Task: estimate the PBEsol result for Cu2MnSiSe4 (I-42m, no. 121).
Answer: highest spin moment of any atom 4.032 μ_B and direction-averaged hole mass mh (harmonic mean) 0.288 m0

Q: What does rev-vdW-DF2 give for the nickel rhenium oxide NiRe2O8 (P-3, no. 147) (spins up-up-down)?
A: The highest spin moment of any atom is 1.577 μ_B and the total energy relative to the ferromagnetically initialised calculation is 0.041 meV per Ni atom.